DFT results

With LAK on r2SCAN geometries, we obtain for an O atom (bonded to 2 In and 2 Zn; 3.96 Å from the defect) at interstitial H (charge +1; as a hydroxyl; nearest metals In at 2.6 Å, In at 2.6 Å, Ga at 2.8 Å, Zn at 3.1 Å and In at 3.1 Å) in a-InGaZnO<sub>4</sub> (low density, 5.53 g/cc) (remark: such values missed their lab check; a learned potential made the glass; includes a lasting rearrangement of the glass) an electric quadrupole coupling constant C_Q of the O-17 nucleus of 1.97 MHz.